formula; space group; system; functional; result
rhombohedral SnTe; R-3m; -0.75% biaxial strain in the (0001) plane; optPBE-vdW; lowest optical phonon at the zone centre (negative if imaginary) 39.96 cm⁻¹
trigonal KTlS; P3m1; -; PET-OMat-S (machine-learned potential); "shear modulus (Hill average) 6.11 GPa; Young's modulus (Hill average) 15.63 GPa; elastic constant C11 21.85 GPa; elastic constant C12 7.91 GPa; elastic constant C13 6.79 GPa; elastic constant C33 19.60 GPa"